DFT results

- AuSn2 in Pbca: PBEsol theoretical band gap 0.00 eV [experiment: band gap = 0 eV (a metal, no gap)]
- neptunium in P4/nmm, no. 129, (001)-plane biaxial strain: +2.4%: r2SCAN lowest ω_opt(Γ) (< 0 if imaginary) 71.14 cm⁻¹
- ZnPb4SSe4 in I4/m: r2SCAN mass density 7.649 g/cm3, average nearest-neighbor distance 2.752 angstrom, lattice parameter along the a axis 9.386 angstrom, c-axis lattice parameter 6.123 angstrom, mean bond length between the Zn site and its 6 nearest neighbours 2.779 angstrom
- Au3AsSSe3 in Cm: PET-OMat-S (machine-learned potential) E_f 0.05 eV atom⁻¹
- Au3NbSe3Te in R3m, no. 160: LDA hole effective mass (harmonic mean over directions) 0.340 mₑ
- Ag2InO4 in I41/a, no. 88: r2SCAN average DOS within approximately ±0.4 eV of the Fermi level 0.470 states/eV per atom
- ordered MoS1.5Te0.5, 2D sheet: PBEsol (remark: doubtful) hole effective mass (harmonic mean over directions) 7.552 mₑ
- Ga4NAs3 in Cm, no. 8, at a pressure of 5 GPa: r2SCAN theoretical band gap 0.00 eV
- C18H8N4O2 in C2/m, at 1.5 GPa: r2SCAN hole effective mass (harmonic mean over directions) 1.726 mₑ
- V6WFe in Amm2, no. 38: BEEF-vdW average DOS within approximately ±0.2 eV of the Fermi level 1.089 states/eV per atom
- ordered Hg0.5Zn0.5Se in Cm, no. 8: HSE12 theoretical band gap 1.05 eV
- C13H9NSe in P212121, no. 19, at a pressure of 2 GPa: HISS theoretical band gap 3.29 eV